Computed values

Mo growth on Mo(110) by thermal ALD with alternating pulses of Mo(acac)3 and NH$_{3}$, doses: 10 Pa for 2 s then 100 Pa for 10 s, with 5 s purges, acac: acetylacetonate
functional: a mean-field microkinetic model on RPBE//rev-vdW-DF2 (worse than guessing on published processes)
remark: this model missed its lab check; the precursor already loosens a ligand as it lands; the model has no sink for the precursor's carbon, so any that stays limits growth; no growth of Mo, with solid C favoured; that may be false, as this functional puts deposition too far uphill
net areal density of Mo atoms added per cycle at 200 °C: 0.00 atoms/nm²

thermal-mode ALD of MoSi$_{2}$, step 1 MoO$_{2}$Cl$_{2}$, step 2 Si$_{3}$H$_{8}$, on the Si-terminated tetragonal MoSi$_{2}$(112) growth surface, doses: 10 Pa for 2 s then 100 Pa for 10 s, with 5 s purges
functional: a mean-field microkinetic model on RPBE//rev-vdW-DF2 (worse than guessing on published processes)
remark: this model missed its lab check; some by-products' volatility is assumed; saturation is unsure, as dense layers rebuild the surface; no growth of MoSi2, with solid SiO2 favoured; that may be false, as this functional puts deposition too far uphill
net areal density of Mo atoms added per cycle at 200 °C: 0.00 atoms/nm²
net areal density of Si atoms added per cycle at 200 °C: 0.00 atoms/nm²

Mo$_{5}$Si$_{3}$-on-Mo$_{5}$Si$_{3}$(110) thermal ALD (Si-terminated starting surface, MoCl$_{4}$ pulse then SiH$_{2}$Cl$_{2}$ pulse), doses: 10 Pa for 2 s then 100 Pa for 10 s, with 5 s purges
functional: a mean-field microkinetic model on r2SCAN+rVV10//rev-vdW-DF2 (worse than guessing on published processes)
remark: this model missed its lab check; some by-products' volatility is assumed; self-limited growth, off the film's composition; the outcome rests on a by-product's vapour pressure, which is very unsure
net areal density of Mo atoms added per cycle at 400 °C: 2.6 atoms/nm²
net areal density of Si atoms added per cycle at 400 °C: 5.2 atoms/nm²